Calculations on a Zn atom (bonded to 4 O at 1.93 to 2.07 Å) in amorphous InGaZnO4 of low density (5.24 g/cm³) (defect-free, quenched sample 3) with LAK on r2SCAN geometries (remark: such values missed their lab check; a learned potential made the glass) yield a nuclear quadrupole coupling constant C_Q of ⁶⁷Zn of 19.9 MHz.